Simulation summary

Formula & Symmetry & Case & Theory & Formation energy (charge +1, Fermi level at VBM) [eV] & Formation energy (charge 0, Fermi level at VBM) [eV] & Formation energy (charge -1, Fermi level at VBM) [eV] \\
\hline
BaCl$_2$·H$_2$O & Pnma & hydrogen self-interstitial (H$_\text{i}$), Δμ at the growth limit of lowest defect ΔH$_f$ & r²SCAN with HSE06 band edges & -1.35 & 2.98 & 5.63 \\